DFT results

NaLuPo₂ (space group R3̄m, No. 166) by optPBE-vdW => computed smallest direct gap 1.456 eV
InGa₂P₂Sb (space group Imm2, No. 44), (010) slab, 10.3 Å thick layer by hybrid DFT (HSE06) => computed smallest direct gap 0.932 eV